Simulation summary

At the r²SCAN level, grain-boundary O in fcc Ag, S11 (113)[1-10] symmetric tilt boundary (interstitial site of lowest energy, 1 impurity atom per 0.70 nm²) (remark: this method missed its lab check) shows a segregation energy from an interstitial site in bulk Ag (negative if bound) of -0.47 eV.